freestanding Hf0.5Zr0.5O2 membrane with (111) faces and 6 cation layers, derived from the polar oIII polymorph (Pca2_1), polar axis c, Hf and Zr in alternate planes, with 1 × (OH⁻ added on the positive face and H⁺ added on the negative face), doped with 2 N for O and 1 O vacancy per 45 Å² cell, dopants in the middle layers
functional: one-shot HSE06 on r2SCAN+rVV10 orbitals and geometries
remark: not checked against measurements
energy of solution of nitrogen from NH3, releasing H2O: 2.893 eV per N